Calculated properties

[r2SCAN+rVV10] a single Ru adatom on Cu(100): shortest adatom–Cu bond length at the global-minimum site = 2.44 angstrom, perpendicular height over the clean surface's highest atom, in the most favorable site = 1.62 angstrom, QTAIM (Bader) charge at the minimum-energy site = -0.03 e, adatom local spin magnetic moment, magnitude, by Hirshfeld analysis at the energetically most favorable site = 2.25 Bohr magnetons